Simulation summary

Within r2SCAN molecular dynamics, one impact of a neutral 50 eV Ar atom on α-quartz SiO$_{2}$(0001) with 9.7 geminal silanols per nm², after adding 2.8 HF per nm² (incident along the normal, on a line that passes 1.49 Å from H 2.4 Å above the top and 1.65 Å from O 1.6 Å above the top, slab at 0 K) (remark: not checked against measurements; one trajectory, not a mean) is found to have an exit angle of the H2O (loose before the impact) ejected from the front (from the normal) of 31 degrees. Within DFT (r2SCAN), an unsupported (001) film with a thickness of 1.28 nm, made of RhSi in Pnma (16-atomic-layer slab, Si-terminated on both sides, unrelaxed spacing of 0.93 Å to the subsurface Rh layer) is found to have an electronic density of states at the Fermi energy, N(E$_{F}$) of 0.370 states/(eV atom). the first intermediate in the aqueous cleavage of the B-O bond of B(OH)2-OSi(OH)3 (a cluster model of borosilicate glass) by water (4 further explicit waters, in pure water, associative path; at this point: adduct) was studied in B3LYP-D4/C-PCM, where its B–O distance to the leaving group equals 1.432 Å. Within DFT (r2SCAN), an unsupported (0001) film with a thickness of 3.1 nm, made of IrAl$_{3}$ in P6$_{3}$/mmc (24 atomic planes thick, aluminum outermost on each side, initially 1.32 Å from the aluminum–iridium plane beneath) (remark: not checked against measurements; magnetic here, unlike the bulk, perhaps spuriously) is found to have an excess energy with respect to bulk at 0 K of 0.090 eV per atom and an effective surface energy γ$_{eff}$ at 0 K (excess energy per nominal area) of 1.46 J/m². CH$_{3}$OH(ads) on Cl-precovered Mo(321) with an Cl areal density of 7.2 × 10^14 cm⁻² (1.11 nm² surface supercell) was studied in r2SCAN+rVV10//rev-vdW-DF2 (remark: the same calculation in rev-vdW-DF2 missed its lab check on clean surfaces), where its adsorption energy E$_{ads}$ (negative = bound) equals -1.15 eV and its E$_{ads}$ − E$_{ads}$(clean surface), positive if weaker equals 0.05 eV. An O atom (neighbours Zn at 1.86 Å (which has 4 O), In at 2.08 Å (6 O), In at 2.14 Å (4 O); 2.7 Å from the defect) at an O vacancy (charge 0; the missing O was bonded to 2 In, 1 Ga and 1 Zn; nearest metals In at 1.4 Å, Ga at 1.7 Å, In at 2.5 Å, Zn at 2.6 Å and In at 3.5 Å) in amorphous In-Ga-Zn oxide (In:Ga:Zn = 10:1:1) (1 eV broadening, energy scale calibrated to ZnO's measured peak) was studied in LAK with a full core hole on r2SCAN geometries (remark: not checked against measurements; a learned potential made the glass), where its O K-edge XANES peak height (absolute cross section, peak 1 of 2) equals 0.91 Mb and its σ$_{peak}$ (O K-edge, 2nd of 2 peaks) equals 0.83 Mb. Within optB88-vdW on rev-vdW-DF2 geometries, an ordered monolayer of the phosphonic acid C8H19O3P (R-PO(OH)2 → RPO3H* + ½ H2, R = octyl) on bare Ti(0001) substrate (packing density 3.85 molecules/nm², 2 per supercell) (remark: this kind of calculation missed its lab check; r2SCAN+rVV10's magnetism here may be an artefact; such changes were mostly too negative; noisy by about 0.05 eV; a packing with broken molecules is lower, so the layer may not last; without spin, though the layer may be magnetic) is found to have a work function shift ΔΦ on coating of -2.05 eV. Within DFT (r2SCAN), cubic SrTiO$_{3}$ (Pm-3m) doped with Nb on 6.25% of the Ti sites (1.0×10²¹ cm⁻³) (neutral dopants in a periodic supercell, undoped r2SCAN lattice parameters, without SOC) (remark: the same calculation in HSE06 missed its lab check; forms that distort the whole host were lower) is found to have a rigid-band electron optical effective mass of the undoped host at equal carrier density of 0.737 m_e and an unscreened plasma energy of the undoped host in the rigid-band approximation at the same electron concentration of 1.40 eV.